| Crystal | System | Theory | Remark | Et − Ev (+2/+1), ZnO [eV] | Et − Ev (+2/0), ZnO [eV] |
|---|---|---|---|---|---|
| O-vacancy defect close to the Al2O3 (amorphous)/ZnO(11-20) heterointerface | 5.3 Å from interface 1 in a-Al2O3, coordinated by 3 Al | r2SCAN | one site in one model; one charge is only metastable; includes a wider rearrangement of the stack; not converged with the cell's size; a lower structure may be missing; the same calculation in HSE06 missed its lab check | 3.50 | 2.66 |